First-principles data

Crystal & System & Method & Remark & Infrared intensity per cell for polarization perpendicular to the surface [km/mol] \\
\hline
H-terminated Si(110) (apart from the reaction site) & band of the bend of SiH bonded to three Si (mixed with the bend of SiH bonded to Ge and two Si; 4 modes per cell) at the reacting site after the step Cl* + H* → HCl(g) (at two bonded surface atoms (Si-Cl and Ge-H)), slab model with a cell area of 1.3 nm² & rev-vdW-DF2 & not checked against measurements; the product may have lower forms & 1.8 \\